Simulation summary

crystal; space group; system; method; remark; structural energy difference relative to the P63mc form [meV atom⁻¹]
SiC; P63/mmc; -; PET-OMat-S (machine-learned potential); -; 787.2
wurtzite ZnS; P63mc; started as wurtzite; MACE-MPA-0 (machine-learned potential); -; 2.74
B1-MoN; Fm-3m, No. 225; -; MS2; doubtful: it includes the strain energy of another functional's geometry; 421.9